Q: What does hybrid DFT (HSE06) give for AlCsGeS4 in I-4?
A: The calculated band gap Eg is 4.19 eV.

Q: What does TASK give for ZnSrOSe in P63mc?
A: The calculated band gap Eg is 3.69 eV.

Q: What does hybrid DFT (HSE06) give for AlBa2SbO6 in Fm-3m?
A: The calculated band gap Eg is 3.27 eV.

Task: estimate the DD-RSH-CAM with spin-orbit coupling result for Ba3SbI3 in Pmmm.
Answer: calculated band gap Eg 2.12 eV

Q: What does DD-r2SCANH with spin-orbit coupling give for PdRb2P2 in Cmcm?
A: The calculated band gap Eg is 2.04 eV.

Q: What does hybrid DFT (HSE06) give for Zn2InBO3Br2 in R3?
A: The calculated band gap Eg is 3.78 eV.

Task: estimate the hybrid DFT (HSE06) result for Al4TlK3Te8 in Cc.
Answer: calculated band gap Eg 2.62 eV

Task: estimate the hybrid DFT (HSE06) result for Pb2Na3Cl7 in C2/m.
Answer: calculated band gap Eg 4.96 eV

Q: What does hybrid DFT (HSE06) give for corundum-type In2S3?
A: The calculated band gap Eg is 1.46 eV.
In the lab, In2S3 (I41/amd) shows a band gap of 1.96 eV.

Task: estimate the r2SCAN+rVV10 result for BaTi3O6 in C2/m.
Answer: calculated band gap Eg 0.07 eV

Q: What does r2SCAN+rVV10 give for Mo3TlTe3 in P63/m?
A: The calculated band gap Eg is 0.00 eV.

Task: estimate the hybrid DFT (HSE06) result for ZnBaO2 in Cmcm.
Answer: calculated band gap Eg 2.69 eV

Q: What does hybrid DFT (HSE06) give for Na3AlF6 in R3?
A: The calculated band gap Eg is 9.29 eV.

Task: estimate the hybrid DFT (HSE06) result for USr3N4 in Fmm2.
Answer: calculated band gap Eg 2.46 eV

Q: What does DD-RSH-CAM with spin-orbit coupling give for Mo2CF2 in P-3m1?
A: The calculated band gap Eg is 0.57 eV.

Q: What does hybrid DFT (HSE06) give for SrRa2I6 in Immm?
A: The calculated band gap Eg is 4.43 eV.

Task: estimate the hybrid DFT (HSE06) result for CsOCN in P4mm.
Answer: calculated band gap Eg 5.55 eV

Q: What does hybrid DFT (HSE06) give for HgPbAg2Cl6 in R3?
A: The calculated band gap Eg is 3.00 eV.

Task: estimate the hybrid DFT (HSE06) result for WVKO6 in P41.
Answer: calculated band gap Eg 3.94 eV

Q: What does hybrid DFT (HSE06) give for K2CoIO6 in I4/mmm?
A: The calculated band gap Eg is 1.86 eV.

Task: estimate the GW (G0W0 from r2SCAN) result for LiSbSe2 in Fd-3m (start: r²SCAN).
Answer: calculated band gap Eg 1.67 eV

Task: estimate the hybrid DFT (HSE06) result for WOBr4 in I4.
Answer: calculated band gap Eg 1.81 eV

Task: estimate the hybrid DFT (HSE06) result for DyScB2O6 in C2 (remark: 4f levels left out).
Answer: calculated band gap Eg 6.58 eV

Task: estimate the r2SCAN+rVV10 result for BeKBr3 in C2/m.
Answer: calculated band gap Eg 5.19 eV

Q: What does HSE06 with spin-orbit coupling give for PdNa2As2 in Cmcm?
A: The calculated band gap Eg is 0.87 eV.

Task: estimate the hybrid DFT (HSE06) result for Na6MgCH4I8 in F-43m.
Answer: calculated band gap Eg 4.62 eV

Task: estimate the hybrid DFT (HSE06) result for CoSb2-type RhP2.
Answer: calculated band gap Eg 0.82 eV
In experiments on it, the optical gap is 1.0 eV (powder, 298 K, approximate, diffuse reflectance).

Q: What does hybrid DFT (HSE06) give for CuSmLi2As2 in P63mc (remark: 4f levels left out)?
A: The calculated band gap Eg is 0.65 eV.

Q: What does hybrid DFT (HSE06) give for Si2H2Te in Cmcm?
A: The calculated band gap Eg is 0.95 eV.

Task: estimate the DFT (r2SCAN) result for Ga2Tl2Sb2O7 in P-3m1.
Answer: calculated band gap Eg 3.25 eV

Task: estimate the DFT (r2SCAN) result for Li3FeMoO5 in P-1.
Answer: calculated band gap Eg 0.07 eV

Task: estimate the hybrid DFT (HSE06) result for Ti2LaLiO6 in R3.
Answer: calculated band gap Eg 4.24 eV